Computed values

Q: What does ωB97X-D3(BJ) give for gaseous Fe(O2CH)2⁻ (quartet, rearranged, anion of: bis(formato)iron)?
A: The net atomic charge of iron in the Hirshfeld scheme is 0.11 e and the Hirshfeld Nα − Nβ for the Fe atom is 2.91.

Q: What does r²SCAN with HSE06 band edges give for interstitial As in monoclinic HfO2 (space group P21/c) (remark: a lower state may be missing)?
A: The maximum stable charge state is 5 e and the lower end of the stable charge-state range is -3 e.

Q: What does r²SCAN with semicore states give for an O atom (bonded to 1 In, 1 Ga and 1 Zn at 1.92 to 2.07 Å) in a-InGaZnO4 cooled at a rate of 270 × 10¹² K/s (defect-free, quenched sample 7) (remark: such values missed their lab check; a learned potential made the glass; the sign means little, as η is near 1)?
A: The ¹⁷O QCC (C_Q) is -5.65 MHz.

Q: What does RPBE//rev-vdW-DF2 give for the reaction SiBr2(CH3)2* → SiBr(CH3)2* + Br* on W(110) (remark: not checked against measurements)?
A: The ΔrE for separately adsorbed species is 0.51 eV.

Q: What does r²SCAN+rVV10 give for the reaction PH3(g) + H* → PH2* + H2(g) (exchange with a surface group; the two bonds swap partners) at a surface Si atom that is rebonded to a step on hydrogen-passivated silicon (001) 2×1 surface having SB steps with rebonded edge atoms (4.73 nm² cell) (remark: not checked against measurements)?
A: The activation energy from the adsorbed state is 2.14 eV, the apparent barrier referenced to separated reactants is 1.90 eV, the backward barrier from the adsorbed products is 2.21 eV and the overall kinetic barrier for reaction and desorption (largest cumulative climb between any state and a later one) is 2.14 eV.

Q: What does GGA-PBEsol give for Cu substituting for Al at the Σ3 (112)[1-10] symmetric tilt grain boundary in RuAl with the CsCl structure (one solute atom per 0.87 nm²) (remark: not checked against measurements; a lower, rearranged form isn't counted)?
A: The segregation energy at the most stable site, relative to a substitutional site in bulk RuAl (negative = favorable segregation) is -0.33 eV.

Task: estimate the r²SCAN + transition-state theory with a kT/h prefactor result for an In dangling bond (backed by two As and two O) near the interface of Al2O3 on In-terminated InAs(001) (1.0 Å into the InAs from interface 1, the upper cation-terminated (001) face of InAs against Al2O3, total charge 0, reaction: In• + H2 → In-H + H) (remark: one path at one site in one model; the released atom ends up bonded, not free; may include a change elsewhere in the stack; a carrier stays in the bands, so the reacting atoms have another charge; not checked against measurements).
Answer: common logarithm of the forward rate coefficient in s⁻¹, with zero-point correction, at 125 °C -8.4, common logarithm of the forward rate coefficient in s⁻¹, with zero-point correction, at 400 °C 0.5, log10(k_rev/s⁻¹) with zero-point energy correction at 125 °C 4.9 and log10(k_rev/s⁻¹) with zero-point energy correction at 400 °C 8.4

Task: estimate the r²SCAN on r²SCAN+rVV10 geometries result for reacted Hf(OEt)4 (turned into C8H21HfO4 (with H from the slab, on O)) on (101) surface of α-cristobalite SiO2 with a single-silanol density of 4.9 nm⁻² (coverage 0.61 per nm²) (remark: other products may be lower).
Answer: adsorption-induced vacuum level shift ΔE_vac (relative to the surface without adsorbate) -0.29 eV

Task: estimate the ωB97M-V/C-PCM//B3LYP-D4 result for hydrolytic cleavage of the silicon–oxygen bond of the SiO2 model compound Si(OH)3-OSiF3 facilitated by aqueous H3PO4 (3 further explicit waters, etchant at 1 mol/L, associative path) (remark: this method missed its lab check; the change with temperature is unreliable).
Answer: base-10 logarithm of the per-bond Eyring rate in s⁻¹ at 80 °C and an etchant concentration of 1 mol L⁻¹ -1.8 and base-10 logarithm of the per-bond Eyring rate in s⁻¹ at 160 °C and an etchant concentration of 1 mol L⁻¹ -1.4

Task: estimate the scalar-relativistic r²SCAN result for an isolated pair of neutral Zn and Y atoms (lowest electronic state found, spin-unrestricted).
Answer: spin-squared expectation value ⟨S²⟩ at 2 Å 3.76, spin-squared expectation value ⟨S²⟩ at 2.2 Å 3.76, spin-squared expectation value ⟨S²⟩ at 2.4 Å 3.76, spin-squared expectation value ⟨S²⟩ at 2.6 Å 3.76 and spin-squared expectation value ⟨S²⟩ at 2.8 Å 1.35

Task: estimate the r²SCAN+rVV10 result for ZrO2 (Pca2₁) doped with Ce at 6.25% of the cation sublattice ((001) film at -2% biaxial strain, one quasi-random Zr30Ce2O64 cell, uniform polarization reversal with the polar and spacer layers swapping roles).
Answer: transition-state volume per cation 33.48 Å³ and theoretical electronic band gap (at the transition state) 2.63 eV

Task: estimate the RPBE//rev-vdW-DF2 result for Ti(HCl)(NH2)Cl3 on the N/Ti-terminated (100) surface of TiN (remark: the same calculation in rev-vdW-DF2 missed its lab check).
Answer: ΔEf [Ti(s), HCl(g), NH3(g), H2(g) reference] -6.00 eV